r²SCAN+rVV10 predicts that a tetragonal ThOTe(001)/hexagonal CdS(10-10) junction has a work of separation per unit area of 0.31 J/m2, a minimum atom–atom distance between film and substrate of 3.51 Å and an interface dipole (ID) of -0.16 eV.
r²SCAN+rVV10 predicts that a trigonal CaMg2Sb2(0001)/orthorhombic Sb2Se3(100) junction has a work of separation per unit area of 0.41 J/m2, a minimum atom–atom distance between film and substrate of 2.63 Å and an interface dipole (ID) of -0.46 eV.
r²SCAN+rVV10 gives the interface between Pt(111) and ZrO2(101) (tetragonal zirconia structure) (remark: this method failed a lab check: a work of adhesion's change between two substrates) an interface separation energy of 1.31 J/m2, a work of adhesion (limited to the metal's work of cohesion) of 1.31 J/m2 and a contact angle of 112 °.
r²SCAN+rVV10 gives a B2 HoHg(100)/tetragonal FePt(100) junction a work of separation per unit area of 5.11 J/m2, a minimum atom–atom distance between film and substrate of 2.70 Å and a contact potential difference of -1.34 eV.